Computed values

4H-stannic sulfide; MACE-MPA-0+D3(BJ) (machine-learned potential); average volume per atom 22.2 Å³ per atom
SrMnCl4 in P2/m, monoclinic; DFT-LDA; average volume per atom 24.3 Å³ per atom
LaCoGaSi in Cmcm; HSE; average volume per atom 18.6 Å³ per atom
MoW6 in C2/m, monoclinic, under 3 GPa; PET-MAD-S 1.6 (machine-learned potential); average volume per atom 15.7 Å³ per atom